Computed values

KCeNi2As2 (P-3m1) was studied in PBE, where its volume equals 22 Å³/atom.

Within r2SCAN, Ge2SbTe2 (I4/mmm) is found to have a net magnetic moment of 0.0 μB/atom.

K$_4$TiSiS$_6$ (Cm) was studied in r2SCAN, where its formation energy equals -1.4 eV/atom.

LiZnI$_7$ (P1) was studied in r2SCAN, where its formation energy equals -0.5 eV/atom.